1. Al2B2Fe2Pd in Cmmm: GGA-PBEsol electronic density of states near the Fermi level (within about 0.4 eV) 0.459 states/eV per atom, spin polarization around the Fermi energy -2.84 %, largest atomic spin magnetic moment 0.993 Bohr magnetons
2. CGaHf2(11-20) surface in R-3m, film 4.9 angstroms in thickness: r2SCAN+SOC (remark: doubtful: it includes the strain energy of another functional's geometry) γ_surf 2.53 J/m^2
3. BiCuSeTe, neutral selenium-on-copper antisite defect (SeCu) in a sheet, supercell size: 32 atoms, reference: pure elements: GGA-PBEsol defect formation enthalpy ΔH_f 1.27 eV
4. Cr4HfZr in F-43m, titanium incorporated on the hafnium sublattice (TiHf), 1 in every 4 substituted: GGA-PBEsol electronic density of states near the Fermi level (within about 0.4 eV) 0.786 states/eV per atom
5. O8TiVW2 in Imm2, neutral oxygen vacancy (Vac_O) (site 2 of 4), supercell size: 36 atoms, reference: pure elements: r²SCAN (remark: doubtful: the cells may be in different spin or electronic states, so their differences needn't come from the stated change) defect formation enthalpy ΔH_f 4.31 eV
6. CuTe2Zn(11-20) surface in P3m1, film 6.2 angstroms in thickness: HSE electronic density of states near the Fermi level (within about 0.2 eV) 0.398 states/eV per atom
7. BNb2Ru6 in Fm-3m: GGA-PBEsol B_0 297 GPa
8. Ag2CaZn2 in I4/mmm, neutral silver vacancy (VAg), 25-atom host supercell: optB86b-vdW electronic density of states near the Fermi level (within about 0.4 eV) 0.458 states/eV per atom
9. Hf3S5Te3Zr in Pm, neutral sulfur vacancy (VS) (site 2 of 5), 24-atom host supercell: vdW-DF2 (remark: doubtful: the moment doesn't fit the electron count, so bands are partly filled on this k-mesh) computed gap between the highest occupied and lowest unoccupied levels 0.000 eV
10. As4CoFe in P2/m, silicon incorporated on the arsenic sublattice (SiAs) (next to 1 As, 2 Co and 1 Fe), 1 in every 16 substituted: r²SCAN (remark: doubtful: the average over energy may be far from the value at the Fermi level itself, and can even change the other way) electronic density of states near the Fermi level (within about 0.4 eV) 0.196 states/eV per atom
11. anatase HfO2 in I41/amd: DFT-LDA computed band gap E_g 4.28 eV [measured: HfO2 (phase not stated): band gap 5.65 eV (indirect)]
12. GaO3Si in P-31m: HSE atomic volume 11.4 Å³ per atom
13. Mg4Zn5Zr(110) surface in P4/mmm, film 9.1 angstroms in thickness: r2SCAN+D3(BJ) (remark: doubtful: it includes the strain energy of another functional's geometry) γ_surf 1.24 J/m^2
14. NbV3O8 in C2/m: SevenNet-0 (machine-learned potential) atomic volume 13.2 Å³ per atom
15. Cu3Mg2P(10-10) surface in P6_3/mmc, film 8.6 angstroms in thickness: GGA-PBEsol computed band gap E_g 0.00 eV
16. C2Cr3 in R-3c, tungsten incorporated on the chromium sublattice (WCr), 1 in every 24 substituted: mBEEF (remark: doubtful: it includes the strain energy of another functional's geometry) energy of substitution -0.19 eV